{"compound": "O_i in a-In-Zn-O (In:Zn = 2:1)", "system": "defect with q = -1, O coordination: 2 × Zn (1.91, 1.99 Å) + 1 × In (2.14 Å)", "method": "r2SCAN", "remark": "a learned potential made the glass", "Bader charge of that O [e]": -1.09}